Q: What does SG4 give for C6H6N2O2Se [P-1]?
A: The theoretical band gap E_g is 2.45 eV.

Q: What does PBEsol+DMFT give for Ba₂SrRuS₆ [R3̄, rhombohedral]?
A: The maximum long-time d-shell magnetic moment in the paramagnetic phase is 1.371 μB and the largest unscreened (instantaneous) d-shell local moment is 1.990 μB.

Q: What does GW (G0W0@HSE06) give for InGa₂TeSe₂ [P3m1, trigonal] (biaxial ε_∥ = -1%, (0001) plane)?
A: The theoretical band gap E_g is 1.48 eV.

Q: What does DFT-r2SCAN give for Na2InGaTe4 [Amm2] (remark: doubtful)?
A: The hole effective mass (harmonic mean over directions) is 1.030 m0.

Task: estimate the DFT-PBEsol result for Mg₂HfIn [P4/mmm, tetragonal].
Answer: density of states N(E) averaged over approximately E_F ± 0.2 eV 0.446 states/eV per atom and Fermi velocity averaged over the Fermi surface 5.082 10⁵ m/s

Q: What does DFT-HSE06 give for Sn₄GeTe₅ [I4, tetragonal] (remark: doubtful)?
A: The theoretical smallest direct gap is 0.406 eV.

Q: What does BEEF-vdW give for Sr₂HgAsSb [Cmc2₁, orthorhombic] (biaxial ε_∥ = -0.5%, (001) plane)?
A: The strain energy per atom is 0.382 meV/atom and the mean biaxial stress (tension positive) is -0.357 GPa.

Q: What does DFT-r2SCAN give for NiPtBi₃ [P2₁/m, monoclinic] (-1.5% [001] uniaxial strain)?
A: The density of states N(E) averaged over approximately E_F ± 0.2 eV is 0.512 states/eV per atom.

Q: What does DFT (LDA) give for ScSi₂ [I4/mmm, tetragonal]?
A: The density of states N(E) averaged over approximately E_F ± 0.2 eV is 0.971 states/eV per atom, the Fermi velocity averaged over the Fermi surface is 4.102 10⁵ m/s and the total-energy difference E − E_Cmcm is 252.8 meV/atom.

Q: What does PET-OMAD-S (machine-learned potential) give for Cu3AgCd2Si2S8 [C2]?
A: The heat of formation is -0.53 eV atom⁻¹.

Q: What does DFT-PBEsol give for Sc₂Ti₆N [Fm3̄m, cubic] (+1.5% [001] uniaxial strain)?
A: The density of states N(E) averaged over approximately E_F ± 0.2 eV is 1.293 states/eV per atom, the strain energy per atom is 0.816 meV/atom and the uniaxial stress σ (positive in tension) is 0.983 GPa.

Q: What does DFT-r2SCAN give for MgErIr4 [F-43m]?
A: The theoretical band gap E_g is 0.00 eV.

Q: What does LDA+SOC give for NbMn₂Ga [Fm3̄m, cubic] (FM)?
A: The density of states N(E) averaged over approximately E_F ± 0.4 eV is 0.854 states/eV per atom, the maximum site-projected spin moment is 1.089 μB and the maximum absolute m_orb over all atomic sites is 0.026 μB.

Q: What does DFT-r2SCAN give for PtAu₄Zn₄ [I4/mmm, tetragonal]?
A: The heat of formation is -0.24 eV atom⁻¹.

Q: What does rev-vdW-DF2 give for NaTlBr₂Cl₂ [Cm, monoclinic] (remark: doubtful)?
A: The hole effective mass (harmonic mean over directions) is 1.374 m0.

Task: estimate the DFT-HSE06 result for Li₉Zn₂ [C2/m, monoclinic].
Answer: theoretical band gap E_g 0.00 eV